## D019 V₃Sn, biaxial ε∥ = -1%, (0001) plane
r²SCAN results
(0001) out-of-plane strain: 0.721 %

## SnSeO [P31], -1% biaxial strain in the (0001) plane
r²SCAN results
(0001) out-of-plane strain: 0.676 %

## NiCo2HfO6 [R3], +1.6% biaxial strain in the (0001) plane
GGA-PBEsol results
(0001) out-of-plane strain: -2.204 %

## Ba3Y4O9 [R3], -1.2% biaxial strain in the (0001) plane
GGA-PBEsol results
(0001) out-of-plane strain: 0.770 %

## Ac₂SiI₂ [P3̄m1, No. 164], biaxial ε∥ = -2%, (0001) plane
rev-vdW-DF2 results
(0001) out-of-plane strain: 1.712 %

## TaNbS4 [P-3m1], +1% biaxial strain in the (0001) plane
r²SCAN+D3(BJ) results
(0001) out-of-plane strain: -0.279 %

## Sb₄Se₃ [R3̄m, No. 166], biaxial ε∥ = -1.5%, (0001) plane
rev-vdW-DF2 results
(0001) out-of-plane strain: 2.010 %

## Hg₄Se₃Te [R3m, No. 160], biaxial ε∥ = +2%, (0001) plane
r²SCAN results
(0001) out-of-plane strain: -1.702 %